Within LDA, hcp Ni in P63/mmc (remark: without LO-TO splitting) is found to have an ω_max(Γ) of 340 cm^-1.
Within LDA, TaNb3C4 in Pm-3m (remark: without LO-TO splitting) is found to have an ω_max(Γ) of 611 cm^-1.